Computed values

crystal & symmetry & case & functional & remark & result \\
\hline
tetragonal InLi$_{2}$Sb & P4/mmm, No. 123 & +2.4% (001) biaxial strain & PBE+D3(BJ) & doubtful: the k-mesh, or the interpolation on it, may be too coarse & E$_{strained}$ − E$_{unstrained}$ 6.124 meV per atom; mean in-plane normal stress in the tension-positive convention 1.381 GPa \\
rhombohedral CdMgSSe & R3m, No. 160 & +1.2% [0001] uniaxial strain & GGA-PBEsol & - & E$_{strained}$ − E$_{unstrained}$ 0.656 meV per atom; stress along the uniaxial loading direction (positive for tension) 0.767 GPa \\
2H-Se$_{2}$W & - & +1.2% (0001) biaxial strain & LDA & - & E$_{strained}$ − E$_{unstrained}$ 3.803 meV per atom; mean in-plane normal stress in the tension-positive convention 2.846 GPa \\
InAlPAs & P3m1 & -0.8% biaxial strain in the (0001) plane & GFN1-xTB (tight binding) & - & E$_{strained}$ − E$_{unstrained}$ 1.138 meV per atom; mean in-plane normal stress in the tension-positive convention -0.998 GPa \\